DFT results

Q: What does vdW-DF-C09 give for Al8 Ta1 Ti3 in Imm2 (-2% biaxial strain in the (010) plane)?
A: The density of states within about 0.4 eV of the Fermi energy is 0.458 states/eV per atom.

Q: What does GGA-PBEsol give for Cu1 I2 Ir2 P2 in F-43m (remark: doubtful)?
A: The density of states within about 0.4 eV of the Fermi energy is 0.501 states/eV per atom.

Q: What does GGA-PBEsol give for C7 Nb5 Ta2 in C2/m (C2/m order with 48% unlike pairs)?
A: The density of states within about 0.4 eV of the Fermi energy is 0.347 states/eV per atom and the energy per atom referenced to the C2/m-ordered phase with 33% unlike pairs is -0.739 meV per atom.

Q: What does PBE+D3(BJ) give for Nb1 S1 Te1 in P-6m2 (P-6m2 order with 30% unlike pairs) (remark: doubtful)?
A: The density of states within about 0.4 eV of the Fermi energy is 0.843 states/eV per atom.